Computed values

1. gaseous SiF2(OCH2CF3), name: difluoro(2,2,2-trifluoroethoxo)silicon: ωB97M-V//ωB97X-D3(BJ) (remark: not checked against measurements) EA_ad 2.67 eV
2. Mo_4/ML-MoTe₂ (ML = monolayer), lowest form found, unreacted with the surface: PBEsol (remark: the same calculation in r2SCAN+rVV10 missed its lab check; an atom lies within the surface; includes the cost of raising sunken adatoms to the surface) Eb = [n E_adatom/slab − E_cluster/slab − (n − 1) E_slab]/n -0.15 eV, energy cost of splitting off one atom as an isolated adatom 1.08 eV
3. Al (aluminum) in #225, N-S pair (interstitial N and S off-centre on a vacant Al site), 108-site supercell, 3.40 Å apart, sharing no host neighbours, N beside 4 Al, S beside 3 Al: PBEsol on rescaled r²SCAN geometries (remark: not checked against measurements; takes r2SCAN's k-mesh correction, which is too large for this functional; may include binding to the vacancy beside S) pair binding energy (positive when binding is favorable) -0.446 eV
4. amorphous multicomponent oxide with In, Ga and Zn cations in a mole ratio of 3:1:2, In atom (neighbours O at 2.03, 2.08, 2.10, 2.16 and 2.49 Å; nearest metal Zn at 3.25 Å), defect-free, quenched sample 3: LAK ΔSCF on r²SCAN geometries (remark: not checked against measurements; a learned potential made the glass) In 3d core-level binding energy shift relative to the In average in the defect-free film -0.17 eV
5. Zn(C₂H₅)₂ on the (110) surface of molybdenum precovered with 3.6 C₂H₅ species per nm², 1.12 nm² cell: optB88-vdW//rev-vdW-DF2 (remark: the same calculation in rev-vdW-DF2 missed its lab check on clean surfaces; the layer rearranges into a higher form than its reference, and a lower one may exist; an adsorbed state may be short-lived) E_ads (negative if bound) -1.26 eV
6. gas-phase dissociation B(OiPr)2 → B(OiPr) + OiPr: ωB97M-V//ωB97X-D3(BJ) (remark: not checked against measurements) energy required to break the bond at T = 0 K 3.53 eV
7. Al₃Sc (scandium trialuminide) in #221, Au-for-Sc substitution, rich limits set by the pure elements or spontaneous vacancies, ignoring other compounds: r2SCAN (remark: not checked against measurements) solution energy of Au under Al-rich conditions, relative to bulk Au 0.69 eV, solution energy of Au under Sc-rich conditions, relative to bulk Au 2.65 eV
8. amorphous multicomponent oxide with In, Ga and Zn cations in a mole ratio of 4:1:1, In atom (with a share of the trapped electrons; neighbours O at 2.09, 2.09 and 2.11 Å; nearest metal Ga at 2.61 Å; 2.21 Å from the defect) at an O vacancy holding one H (charge -1; as H on metal; the missing O was bonded to 3 In and 1 Ga; nearest metals In at 2.2 Å, In at 2.2 Å, Ga at 2.6 Å, In at 2.9 Å and In at 3.0 Å): r²SCAN ΔSCF (remark: not checked against measurements; a learned potential made the glass; metals trap two of the electrons, and in HSE06 such forms are almost never as stable as charge +1; includes a lasting rearrangement of the glass; without the cell's charged background, about 0.2 eV higher per unit of positive charge) In 3d core-level binding energy shift relative to the In average in the defect-free film -0.23 eV
9. dissociative electron attachment to gas-phase IrO₂H yielding H⁻ and IrO₂: r²SCAN-D4//ωB97X-D3(BJ) (remark: not checked against measurements) thermodynamic threshold (T = 0 K) 3.00 eV
10. the gas-phase dissociation AlH3(NH3) → AlH3 + NH3: CCSD(T)//ωB97X-D3(BJ) (remark: not checked against measurements) energy required to break the bond at T = 0 K 1.13 eV
11. amorphous multicomponent oxide with In, Ga and Zn cations in a mole ratio of 4:2:3, In atom (with a share of the trapped electrons; neighbours O at 2.10, 2.18, 2.21 and 2.37 Å; nearest metal Ga at 3.13 Å; 1.67 Å from the defect) at an O vacancy (charge 0; the missing O was bonded to 2 In, 1 Ga and 1 Zn; nearest metals In at 1.7 Å, Zn at 1.9 Å, In at 2.5 Å, Ga at 2.6 Å and Zn at 3.5 Å): r2SCAN (remark: not checked against measurements; a learned potential made the glass; it may ionize in a larger cell; with the core hole its sign may differ) initial-state In 1s core-level shift (CLS) from the mean In binding energy in the defect-free film 0.17 eV, initial-state In 1s core-level shift (CLS) from the same atom's binding energy in the pristine structure 0.12 eV
12. amorphous Ga2O3, O atom (bonded to 3 Ga; 2.43 Å from the defect) at an O vacancy holding one H (charge +1; as H on metal; the missing O was bonded to 4 Ga; nearest metals Ga at 1.8 Å, Ga at 2.1 Å, Ga at 2.2 Å, Ga at 2.3 Å and Ga at 3.4 Å): r2SCAN (remark: such values missed their lab check; a learned potential made the glass) ¹⁷O NMR quadrupolar coupling parameter C_Q 5.98 MHz, EFG asymmetry parameter η 0.44